Simulation summary

Compound  Space group  System  Method  Remark  Substitutional energy [eV]
Heusler AlCo2Ti  -  Ti-site Y (Y_{Ti}), 1 of 8 replaced  PET-OMat-S (machine-learned potential)  -  1.73
BiPdS  #198  S-site I (I_{S}), 1 of 8 replaced  PBEsol  -  0.64
AlB2-type PuB2  -  B-site N (N_{B}), 1 of 24 replaced  PBEsol  not the ground state  -0.18
HfLi2Cs2Se4  #21  Cs-site Sr (Sr_{Cs}), 1 of 8 replaced  MACE-MPA-0 (machine-learned potential)  -  0.13
Hg4Cd3STe6  #1  Hg-site Zn (Zn_{Hg}) (site 2 of 4), 1 of 8 replaced  r²SCAN+D3(BJ)-ATM+SOC  doubtful: it includes the strain energy of another functional's geometry  -0.65
OsTl2PbO6  #148  Tl-site Zr (Zr_{Tl}), 1 of 6 replaced  MACE-MPA-0 (machine-learned potential)  -  -6.93
hexagonal close-packed Ti  -  substitutional Pt (Pt_{Ti}), 1 of 36 replaced  SevenNet-l3i5 (machine-learned potential)  -  -2.09
PdTa2Se6  #12  Se-site As (As_{Se}) (site 3 of 3), 1 of 30 replaced  SevenNet-l3i5 (machine-learned potential)  doubtful: it includes the strain energy of another functional's geometry  0.92
BaGa2Se4  Cccm  I substituting for Se (site 1 of 2), 1 in 16  HSE06  doubtful: it includes the strain energy of another functional's geometry  1.88
K3TaSe2Po2  Fmm2  Hf substituting for Ta, 1 in 4  HSE06  doubtful: it includes the strain energy of another functional's geometry  -0.36
AuLaS2  #58  S-site Te (Te_{S}), 1 of 16 replaced  r²SCAN+D4+SOC  doubtful: it includes the strain energy of another functional's geometry  1.30
Zr5C3Sn2  C2/m  S substituting for C (site 2 of 2), 1 in 9  LDA  doubtful: it includes the strain energy of another functional's geometry  -0.93
AlCo2Ta  #225  Ta-site Bi (Bi_{Ta}), 1 of 8 replaced  PBEsol  -  2.82
La3Cu2Zn7  C2/m  Ni substituting for Cu, 1 in 6  PBEsol  -  -0.15
Hg2MgTe3  #8  Te-site I (I_{Te}) (next to 2 Hg and 2 Mg), 1 of 18 replaced  MS1  doubtful: it includes the strain energy of another functional's geometry  0.29
SrWO4  C2/c  Rh substituting for W, 1 in 4  PBEsol  doubtful: it relaxed to a cell whose proportions differ from the given one's by over 8%  8.82
V2LaSi2C  #123  Si-site Al (Al_{Si}), 1 of 8 replaced  r²SCAN+SOC  -  0.69
AuPtCa2  #38  Ca-site La (La_{Ca}) (next to 4 Au and 3 Pt), 1 of 12 replaced  HSE06  -  -0.53
Fe3Ge  Pm-3m  Cu substituting for Ge, 1 in 8  SOGGA  doubtful: it includes the strain energy of another functional's geometry  0.36
ordered Ga0.625Al0.375P0.125As0.875  #1  As-site Se (Se_{As}) (site 6 of 7), 1 of 14 replaced  LDA  doubtful: it includes the strain energy of another functional's geometry  0.35
GaB2P3  Cm  Sn substituting for P (site 2 of 6), 1 in 12  HSE06  doubtful: it includes the strain energy of another functional's geometry  2.67
In3AlAs2Sb2  Pmm2  Sn substituting for As (next to 4 In), 1 in 8  PET-MAD-S 1.6+D3(BJ) (machine-learned potential)  -  1.30
A15 IrNb3  -  Ir-site Ge (Ge_{Ir}), 1 of 8 replaced  r²SCAN-L  doubtful: it includes the strain energy of another functional's geometry  0.76
GaNa3F6  #148  Ga-site Zn (Zn_{Ga}), 1 of 4 replaced  PBEsol+D3(BJ)  doubtful: it includes the strain energy of another functional's geometry  4.27